DFT results

At the MS-PBEl level, rhombohedral Ta₂WB₆ (No. 166) (+2% strain applied along the [11-20] axis) shows a DOS near EF (about ±0.2 eV) of 0.368 states/eV per atom, an elastic strain energy of 5.291 meV/atom and a uniaxial stress (tension positive) of 9.291 GPa. According to AM05, cubic KPdF₃ (No. 221) has a formation energy from the elements of -1.74 eV per atom.